Calculations on 4H-SiC:In (P63mc, 0.781% of C sites, [In] = 3.8×10²⁰ cm⁻³) (charge-neutral periodic doping, hexagonal site bonded to 4 silicon atoms, cell fixed to the undoped r2SCAN lattice, dopant site symmetry 3m, no spin-orbit interaction) with r2SCAN (remark: not checked against measurements; another form is close in energy, and other methods may prefer it) yield a calculated mean energy of the lowest minority-spin In p level in the gap (above the valence band edge) of 1.13 eV, a calculated bottom of the lowest minority-spin In p level in the gap (above the valence band edge) of 1.10 eV, a calculated top of the lowest minority-spin In p level in the gap (above the valence band edge) of 1.15 eV, a filling of the lowest minority-spin In p level in the gap of 100 % and a share on In of the lowest minority-spin In p level in the gap of 31 %.